Simulation summary

| Crystal | Symmetry | Functional | Density of states within about 0.2 eV of the Fermi energy [states/eV per atom] |
|---|---|---|---|
| Ni5In2Sn | I4/mmm | LDA | 0.624 |